First-principles data

crystal; method; remark; result
the reaction SiF* + H* → HF* + Si* on Ir(211); harmonic transition-state theory on optB88-vdW//rev-vdW-DF2; the same calculation in rev-vdW-DF2 missed its lab check on barriers; "log10 of the forward rate constant in s⁻¹ (200 °C, per site at unit coverages) -10.2; log10 of the forward rate constant in s⁻¹ (300 °C, per site at unit coverages) -6.0; log10 of the forward rate constant in s⁻¹ (400 °C, per site at unit coverages) -3.0; log10 of the backward rate constant in s⁻¹ (300 °C, per site at unit coverages) 11.0"
elementary step CH3C(C)CHC(CH)CH3* + O* → CH3C(CH)CHC(C)CH2* + OH* on Ru(10-15); harmonic transition-state theory on RPBE//rev-vdW-DF2; -; "log10 of the forward rate constant in s⁻¹ (200 °C, per site at unit coverages) 0.0; log10 of the forward rate constant in s⁻¹ (300 °C, per site at unit coverages) 2.3; log10 of the forward rate constant in s⁻¹ (400 °C, per site at unit coverages) 3.8; log10 of the backward rate constant in s⁻¹ (300 °C, per site at unit coverages) 0.3"
dissociation of adsorbed Ta(CH3)2Cl to adsorbed Ta(CH3)Cl and CH3 on N-terminated ε-TaN(10-11); harmonic transition-state theory on rev-vdW-DF2; this method missed its lab check on barriers; "log10 of the forward rate constant in s⁻¹ (200 °C) 10.5; log10 of the forward rate constant in s⁻¹ (300 °C) 11.0; log10 of the forward rate constant in s⁻¹ (400 °C) 11.3; log10 of the backward rate constant in s⁻¹ (300 °C, per site at unit coverages) 6.9"
elementary step AlI3* + * → AlI2* + I* on Cu(111); harmonic transition-state theory on r2SCAN+rVV10//rev-vdW-DF2; "the same calculation in rev-vdW-DF2 missed its lab check on barriers; it probably has a faster way to split"; "log10 of the forward rate constant in s⁻¹ (200 °C) 11.5; log10 of the forward rate constant in s⁻¹ (300 °C) 11.7; log10 of the forward rate constant in s⁻¹ (400 °C) 11.8; log10 of the backward rate constant in s⁻¹ (300 °C, per site at unit coverages) 11.6; log10 of the reaction probability per collision from the gas (300 °C) 0.0"